LaAg$_{2}$In$_{3}$ (C2/m) by r2SCAN => formation energy -0.34 eV per atom
BaPdPtO$_{6}$ (P312) by r2SCAN => formation energy -1.06 eV per atom
Co$_{7}$Al (Fm-3m) by r2SCAN => formation energy -0.07 eV per atom
Ti$_{4}$VCo$_{3}$ (Pmmm) by r2SCAN => formation energy -0.28 eV per atom
SrGaSnH (P3m1) by r2SCAN => formation energy -0.56 eV per atom
Fr$_{2}$Np(AsO$_{4}$)$_{2}$ (I4$_{1}$/amd) by r²SCAN+U => formation energy -2.17 eV per atom
BaLaPd$_{8}$B$_{2}$ (P6/mmm) by r2SCAN => formation energy -0.60 eV per atom
Ta$_{2}$Pd$_{3}$Se$_{8}$ (Pbam) by r2SCAN => formation energy -0.71 eV per atom